## CsCoSnO4 in Pmmn
r2SCAN+rVV10 results
net magnetization: 0.00 Bohr magnetons per atom